Computed values

| formula | space group | functional | remark | maximum spin magnetic moment on a single atom [μB] |
|---|---|---|---|---|
| Sr2PbMnO6 | P-3m1, no. 164 | DFT-PBE | not the ground state | 2.821 |